{"compound": "4L-WS2 with an AbA–BcB–CaC–AbA stacking sequence", "system": "stacking listed bottom to top, anions in uppercase", "method": "r2SCAN+rVV10", "remark": "not checked against measurements", "VBM at Γ relative to the vacuum level above [eV]": -5.419, "layer-projected weight of the valence band maximum (VBM) on layer 1 from the bottom [%]": 5, "layer-projected weight of the valence band maximum (VBM) on layer 2 from the bottom [%]": 29, "layer-projected weight of the valence band maximum (VBM) on layer 3 from the bottom [%]": 48, "layer-projected weight of the valence band maximum (VBM) on layer 4 from the bottom [%]": 18, "CBM at K vs. vacuum (top surface) [eV]": -4.150}
{"compound": "stack of MoS2, WS2 and WS2 (bottom to top) in AbA CaC BcB stacking", "system": "stacking listed bottom to top, anions in uppercase, layers strained to a common in-plane lattice constant", "method": "rev-vdW-DF2", "remark": "not checked against measurements", "VBM relative to the vacuum level above [eV]": -5.386, "conduction band edge with respect to the vacuum level above the slab [eV]": -4.277}
{"compound": "4L-MoS2 with the stacking sequence AbA-CaC-AbA-BaB", "system": "stacking listed bottom to top, anions in uppercase", "method": "DFT-LDA", "remark": "not checked against measurements", "VBM relative to the vacuum level above [eV]": -5.476, "conduction band edge with respect to the vacuum level above the slab [eV]": -4.616}
{"compound": "antiparallel bilayer of boron phosphide on WS2 in AbA Ba stacking", "system": "stacking listed bottom to top, anions in uppercase, layers strained to a common in-plane lattice constant", "method": "rev-vdW-DF2 with spin-orbit coupling", "remark": "not checked against measurements", "VBM at K relative to the vacuum level above [eV]": -5.299, "layer-projected weight of the valence band maximum (VBM) on layer 1 from the bottom [%]": 1, "layer-projected weight of the valence band maximum (VBM) on layer 2 from the bottom [%]": 99, "CBM at K vs. vacuum (top surface) [eV]": -4.363, "contribution of layer 1 from the bottom to the conduction band minimum [%]": 8, "contribution of layer 2 from the bottom to the conduction band minimum [%]": 92}
{"compound": "two-layer HfS2 with antiparallel alignment and atomic planes ordered AbC AcB from bottom to top", "system": "compressive normal stress of 8 GPa across the layers, letters run bottom to top, capital letters denote anions", "method": "r2SCAN+rVV10", "remark": "not checked against measurements", "E_VBM − E_vac (top-side vacuum, k at 0.21 of Γ→K) [eV]": -6.578, "layer-projected weight of the valence band maximum (VBM) on layer 1 from the bottom [%]": 49, "layer-projected weight of the valence band maximum (VBM) on layer 2 from the bottom [%]": 51, "conduction band minimum at M relative to the top vacuum level [eV]": -5.116, "contribution of layer 1 from the bottom to the conduction band minimum [%]": 55, "contribution of layer 2 from the bottom to the conduction band minimum [%]": 45}
{"compound": "5-layer stack of BN in Ab Bc Ca Ab Ca stacking", "system": "stacking listed bottom to top, anions in uppercase", "method": "r2SCAN+rVV10", "remark": "not checked against measurements", "VBM at K relative to the vacuum level above [eV]": -5.845, "layer-projected weight of the valence band maximum (VBM) on layer 1 from the bottom [%]": 100, "layer-projected weight of the valence band maximum (VBM) on layer 2 from the bottom [%]": 0.00, "layer-projected weight of the valence band maximum (VBM) on layer 3 from the bottom [%]": 0.00, "layer-projected weight of the valence band maximum (VBM) on layer 4 from the bottom [%]": 0.00, "layer-projected weight of the valence band maximum (VBM) on layer 5 from the bottom [%]": 0.00}
{"compound": "an antiparallel bilayer of CdI2-type CaCl2 on InSe in AbbA CbA stacking", "system": "sites lettered from the bottom, anions in capitals, strained to a common lattice", "method": "rev-vdW-DF2 with spin-orbit coupling", "remark": "not checked against measurements", "E_VBM − E_vac (top-side vacuum, k at 0.19 of Γ→K) [eV]": -5.969, "layer-projected weight of the valence band maximum (VBM) on layer 1 from the bottom [%]": 96, "layer-projected weight of the valence band maximum (VBM) on layer 2 from the bottom [%]": 4, "zone-center conduction-band minimum (CBM) measured from the upper-surface vacuum level [eV]": -4.541, "contribution of layer 1 from the bottom to the conduction band minimum [%]": 97, "contribution of layer 2 from the bottom to the conduction band minimum [%]": 3}
{"compound": "4-layer stack of GaS in AbbA BccB AbbA BccB stacking", "system": "stacking listed bottom to top, anions in uppercase", "method": "HSE06 on r2SCAN+rVV10 geometries", "remark": "not checked against measurements", "VBM at Γ relative to the vacuum level above [eV]": -6.271, "layer-projected weight of the valence band maximum (VBM) on layer 1 from the bottom [%]": 13, "layer-projected weight of the valence band maximum (VBM) on layer 2 from the bottom [%]": 37, "layer-projected weight of the valence band maximum (VBM) on layer 3 from the bottom [%]": 37, "layer-projected weight of the valence band maximum (VBM) on layer 4 from the bottom [%]": 13, "conduction band minimum at M relative to the top vacuum level [eV]": -3.701}
{"compound": "a bilayer of GaSe-type In2SSe (Se-In-In-S from the bottom) on InSe in AbbA BccB stacking", "system": "sites lettered from the bottom, anions in capitals, strained to a common lattice", "method": "DFT-LDA", "remark": "not checked against measurements", "VBM relative to the vacuum level above [eV]": -6.046, "conduction band edge with respect to the vacuum level above the slab [eV]": -4.943}
{"compound": "a 4-layer stack of GaSe in AbbA BccB CaaC AbbA stacking", "system": "sites lettered from the bottom, anions in capitals", "method": "r2SCAN+rVV10", "remark": "not checked against measurements", "E_VBM − E_vac (top-side vacuum, k at 0.07 of Γ→K) [eV]": -5.514, "layer-projected weight of the valence band maximum (VBM) on layer 1 from the bottom [%]": 13, "layer-projected weight of the valence band maximum (VBM) on layer 2 from the bottom [%]": 34, "layer-projected weight of the valence band maximum (VBM) on layer 3 from the bottom [%]": 37, "layer-projected weight of the valence band maximum (VBM) on layer 4 from the bottom [%]": 16, "zone-center conduction-band minimum (CBM) measured from the upper-surface vacuum level [eV]": -3.808}
{"compound": "monolayer GeS (SnS type)", "system": "ε_biaxial = -4%, optimised from a polar initial guess", "method": "r2SCAN meta-GGA", "remark": "not checked against measurements", "VBM relative to the vacuum level above [eV]": -5.230, "conduction band edge with respect to the vacuum level above the slab [eV]": -3.568}
{"compound": "a stack of MoSe2, MoSe2 and WSe2 (bottom to top) in AbA CaC BcB stacking", "system": "sites lettered from the bottom, anions in capitals, strained to a common lattice", "method": "HSE06 on r2SCAN+rVV10 geometries", "remark": "not checked against measurements", "VBM at Γ relative to the vacuum level above [eV]": -5.371, "layer-projected weight of the valence band maximum (VBM) on layer 1 from the bottom [%]": 18, "layer-projected weight of the valence band maximum (VBM) on layer 2 from the bottom [%]": 54, "layer-projected weight of the valence band maximum (VBM) on layer 3 from the bottom [%]": 27, "CBM at K vs. vacuum (top surface) [eV]": -3.741, "contribution of layer 1 from the bottom to the conduction band minimum [%]": 0.00}